crystal  space group  system  method  remark  result
β-Si3N4(0001) with 6.0 NH2 and 6.0 NH per nm²  -  band of the Si-N stretch of NH2 bonded to Si (mixed with the motion of the slab's own bonds; 3 modes per cell) at the reacting site before the step N-H* + Hf(OMe)4 → N-Hf(OMe)3* + MeOH, 1.5 nm² cell  DFT-PBEsol  not checked against measurements; rough, from few k-points  infrared intensity (per cell, summed over both in-plane directions) 240 km/mol
low quartz (silicon dioxide)  -  phosphorus-for-silicon substitution complexed with a zirconium-for-silicon substitution (P_Si–Zr_Si), charge +1, C1 symmetry, atom: the defect's P, with 4 O as neighbours  DFT-r2SCAN  -  single-atom (Einstein) wavenumber (stiffest axis, with all other atoms held) 794 cm-1; single-atom (Einstein) wavenumber (middle axis, with all other atoms held) 751 cm-1; single-atom (Einstein) wavenumber (softest axis, with all other atoms held) 740 cm-1
the gas-phase dissociative ionization e⁻ + SnMe(OMe)3 → Sn(OMe)3 + CH3⁺ + 2 e⁻  -  -  PBE0-D3(BJ)//ωB97X-D3(BJ)  not checked against measurements  thermochemical threshold energy at 0 K 12.74 eV
(0001) facet of wurtzite-type ZnO bearing 5.6 bridging hydroxyl (OH) groups per square nanometer  -  reaction BuSH → SBu* + H* (by S-H scission; BuSH = butanethiol), 1.08 nm² cell, gas at 10 Pa  transition-state theory on ωB97M-V//r2SCAN+rVV10  r2SCAN+rVV10 missed its lab check on sticking probabilities; includes a rearrangement of the surface; no saddle was found; other bonds change too; the polar slab has an unscreened field; the product can fall back, so it assumes a further step that takes 1 s  log10 of the net rate per site in s⁻¹, ignoring competing reactions (150 °C) 4.4; log10 of the net rate per site in s⁻¹, ignoring competing reactions (250 °C) 3.4; log10 of the net rate per site in s⁻¹, ignoring competing reactions (350 °C) 0.7; log10 of the net rate per site in s⁻¹, ignoring competing reactions (450 °C) -1.3
pair of neutral In and Hf atoms in vacuum  -  lowest electronic state found, the interaction energy over the bare nuclei's repulsion  scalar-relativistic r2SCAN  not checked against measurements; lacks spin-orbit coupling, which matters here  screening function (1.1 Å apart) 0.00365; screening function (1.2 Å apart) 0.00262; screening function (1.3 Å apart) 0.00189; screening function (1.4 Å apart) 0.00136; screening function (1.5 Å apart) 0.000983; screening function (1.6 Å apart) 0.000704
pristine Ru(0001)  -  band of the Ru-S stretch of S bonded to C and three Ru (mixed with the skeletal bend at Ru bonded to 9 Ru and S; skeletal bend at S bonded to C and three Ru; the higher in wavenumber of 2 such; one mode per cell) at the reacting site after the step EtSH → SEt* + H* (EtSH dissociates at a bond to H), 1.0 nm² cell  rev-vdW-DF2  such values missed their lab check in r2SCAN+rVV10; the product may have lower forms  harmonic wavenumber 382 cm-1
amorphous indium-zinc oxide (1:2 In:Zn)  -  In atom (neighbours O at 2.05, 2.13, 2.16, 2.19 and 2.22 Å; nearest metal Zn at 3.05 Å; 3.3 Å from the defect) at interstitial H (charge 0; as H on metal; nearest metals Zn at 1.7 Å, In at 2.2 Å, Zn at 2.3 Å, Zn at 2.7 Å and In at 3.2 Å)  LAK on r2SCAN geometries  a learned potential made the glass; the structure isn't a minimum in HSE06; the isotropic part lacks core polarization; this form is never the stable one in HSE06  isotropic ¹¹⁵In hyperfine coupling -38.3 MHz; principal ¹¹⁵In hyperfine value (smallest in size) -36.6 MHz; principal ¹¹⁵In hyperfine value (middle in size) -38.1 MHz; principal ¹¹⁵In hyperfine value (largest in size) -40.0 MHz
an O vacancy holding two H in amorphous InGaZnO4 (cooled at 3 K/ps)  -  mean over sites  r2SCAN + transition-state theory  a learned potential made the glass; not checked against measurements; in r2SCAN it would probably ionise first at some sites  log10 of the lowest-barrier hop's rate per second (charge 0, from two H on metals to one H on metal and a hydroxyl, at 100 °C) -3.4; log10 of the lowest-barrier hop's rate per second (charge 0, from two H on metals to one H on metal and a hydroxyl, at 250 °C) 1.2; log10 of the lowest-barrier hop's rate per second (charge 0, from two H on metals to one H on metal and a hydroxyl, at 400 °C) 3.9
gaseous Si(NMe2)2(OH)  -  name: bis(dimethylamido)(hydroxo)silicon  ωB97M-V without VV10//ωB97X-D3(BJ)  not checked against measurements  mean static electronic polarizability 15.8 Å³
moly disilicide (MoSi₂)  I4/mmm, No. 139  Au dissolved, rich limits set by the pure elements or spontaneous vacancies, ignoring other compounds  DFT-r2SCAN  this method missed its lab check; may not be converged with the cell's size; this route is in doubt  equilibrium activation energy of diffusion by Mo vacancies, from its most stable site (Mo-rich) 11.91 eV; equilibrium activation energy of diffusion by Si vacancies, from its most stable site (Mo-rich) 2.66 eV; equilibrium activation energy of diffusion by Mo vacancies, from its most stable site (Si-rich) 8.39 eV; equilibrium activation energy of diffusion by Si vacancies, from its most stable site (Si-rich) 3.36 eV
freestanding (1̄11)-oriented monoclinic ZrO₂ (P21/c) thin film with a thickness of 6 cation layers  -  bare, doped with 2 Gd for Zr and 1 O vacancy per 44 Å² cell, dopants in the outermost cation layer  LDA on r2SCAN+rVV10 geometries  the same calculation in r2SCAN+rVV10 missed its lab check  segregation energy from the film's middle (negative if favorable) -1.023 eV per Gd
RuAl(110) (clean surface)  -  surface Al atom (bonded to 6 Ru and 4 Al, and to Br of the adsorbate; 0.1 Å below the adsorbate-free surface's top heavy atom) beside reacted HBr (split into Br (on Al and Ru) and H (on Ru)), coverage 1.00 per nm²  r2SCAN+rVV10  other products may be lower  shortest bond length Al-Ru 2.52 Å; longest bond length Al-Ru 2.62 Å; shortest bond length Al-Al 2.91 Å; longest bond length Al-Al 2.97 Å; bond length Al-Br (to the adsorbate) 2.72 Å
TiO₂ (amorphous)  -  reaction Ti-O + H2 → Ti-H + H-O of one molecule with one Ti-O bond, at one 2.22 Å bond picked as typical, with the attacked Ti bonded to 6 O, and the leaving O to 4 Ti at angles of 101°, 109° and 141° to the bond  transition-state theory on r2SCAN+rVV10  not checked against measurements; a learned potential made the glass; other bonds change too; may be several orders of magnitude too high; the search is unsure in glasses with a metal; reducing the cations instead may be far more favourable; no tunnelling or back reaction  log10 of the rate constant in s⁻¹ (once the molecule is beside the bond, 25 °C) -17.5
amorphous In-Ga-Zn oxide (In:Ga:Zn = 3:1:1)  -  In atom (neighbours O at 2.14, 2.18, 2.24, 2.27 and 2.36 Å; H at 1.80 Å; nearest metal Ga at 3.04 Å; 1.8 Å from the defect) at an O vacancy holding one H (charge -1; as H on metal; the missing O was bonded to 3 In; nearest metals In at 1.8 Å, In at 1.9 Å, In at 2.1 Å, Ga at 3.5 Å and In at 3.7 Å)  LAK on r2SCAN geometries  such values missed their lab check, which had only other elements; a learned potential made the glass; it may ionize in a larger cell; metals trap two of the electrons, and in HSE06 such forms are almost never as stable as charge +1  quadrupole coupling C_Q of ¹¹⁵In -287 MHz; field-gradient asymmetry η 0.85
the aqueous cleavage of the Si-O bond of Si(CH3)(OH)2-OSi(OH)3 (a cluster model of a low-k organosilicate) by acid hydrolysis with H3O⁺  -  3 further explicit waters, etchant at 1 mol/L, associative path  LC-ωPBE-D3(BJ)/SMD//B3LYP-D4  this method missed its lab check; probably too high, as the hydronium must stay beside the bond  Gibbs energy of the reactant complex relative to the separated reactants (25 °C) 28.6 kJ/mol; Gibbs energy of the first transition state relative to the separated reactants (Si-O forms and H transfer, 25 °C) 90.4 kJ/mol; Gibbs energy of the intermediate relative to the separated reactants (adduct, 25 °C) 90.2 kJ/mol; Gibbs energy of the second transition state relative to the separated reactants (Si-O breaks and H transfer, 25 °C) 102.7 kJ/mol; Gibbs energy of the product complex relative to the separated reactants (25 °C) 52.3 kJ/mol
Al-containing symmetric tilt CSL boundary Σ13 (510)[001] in fcc-Cu  -  substituting for Cu, 3.07 solute atoms per nm²  PBEsol + Landauer transport  the same calculation in r2SCAN missed its lab check on pure metals' clean boundaries; may not be converged  specific resistance added to the clean boundary's 0.038 fΩ m²; specific resistance 0.150 fΩ m²; mean electron reflection probability 14.5 %; Landauer conductance per area 0.9684 ×10¹⁵ S/m²
m-zirconium oxide  -  nitrogen-for-oxygen substitution (N_O), charge 0, spin 1/2, on the O site with 3 Zr at a mean 2.09 Å, about C1 symmetry, nucleus: Zr with 6 O at 2.05 to 2.27 Å and 1 N at 2.12 Å, 2.12 Å from the atom with the most spin  PBEsol on HSE06 geometries  this charge is never the stable one; the isotropic part lacks core polarization  axial ⁹¹Zr hyperfine coupling b (A∥ = a + 2b) -0.73 MHz
Mo(110) with adsorbed AlF  -  -  rev-vdW-DF2  this method missed its lab check on binding energies  harmonic free energy of adsorption at 10 Pa (200 °C) -1.40 eV; harmonic free energy of adsorption at 10 Pa (300 °C) -1.17 eV; harmonic free energy of adsorption at 10 Pa (400 °C) -0.95 eV
gaseous InMe2(OMe)  -  name: methoxodimethylindium  ωB97M-V without VV10//ωB97X-D3(BJ)  -  dipole moment 2.37 D
(010) surface of fluorinated β-Ga₂O₃, 11.6 F atoms/nm²  -  ligand transfer F* + HI → I* + HF, which hands I to a top Ga atom (originally bonded to 3 F and 2 O), 1.37 nm² cell  rev-vdW-DF2//r2SCAN+rVV10  r2SCAN+rVV10 missed its lab check on barriers; a higher saddle may lie on the way; the ligand ends on another atom; the saddle covers only a later part of the step; the saddle may be that of another motion; the surface is metastable, as it has a lower form  overall barrier (largest rise from any state to a later one, desorption included) 0.62 eV
a-HfO₂ slab with 6.7 surface OH per nm²  -  inhibitor layer of tris(dimethylamino)(methyl)silane (bound by SiMe(NMe2)3 + H* → SiC5H15N2* + C2H7N), 1.19 nm² cell  HSE06-D3(BJ)//r2SCAN+rVV10  r2SCAN+rVV10 missed its lab check on layers' densities and losses; one patch of a glass that a learned potential made; this layer may not form  reaction energy per added molecule (from 0 to 0.8 per nm²) -1.60 eV; reaction energy per added molecule (from 0.8 to 1.7 per nm²) -1.64 eV; reaction energy per added molecule (from 1.7 to 2.5 per nm²) -0.51 eV
bare Ir(111) surface  -  N atom (bonded to N and C, and to Ir of the surface) of intact adsorbed benzotriazole, coverage 0.98 per nm²  r2SCAN ΔSCF on r2SCAN+rVV10 geometries  not checked against measurements  core-level N 1s binding-energy shift (relative to N bonded to N and C in gaseous benzotriazole, after adding the adsorbate-free surface's work function) -0.94 eV; initial-state part of the N 1s shift (relative to N bonded to N and C in gaseous benzotriazole, after adding the adsorbate-free surface's work function) 2.62 eV; final-state (screening) part of the N 1s shift (relative to N bonded to N and C in gaseous benzotriazole, after adding the adsorbate-free surface's work function) -3.56 eV
bare Rh(111)  -  N atom (bonded to 2 C, and to Rh of the surface) of intact adsorbed pyridine, coverage 1.01 per nm²  r2SCAN+rVV10  -  bond length N-C 1.39 Å; bond length N-Rh (to the surface) 2.09 Å; height above the adsorbate-free surface's top heavy atom 2.1 Å
B-doped wurtzite Al₀.₆₇Sc₀.₃₃N with B on 4.17% of cation sites  -  stress-free, one quasi-random Al30Sc16B2N48 cell, single domain  DFT-HSE06  not checked against measurements  piezoelectric constant e33 2.84 C/m²; piezoelectric constant e31 -0.77 C/m²; piezoelectric constant e15 -0.22 C/m²; piezoelectric constant e31,f of a clamped film -2.61 C/m²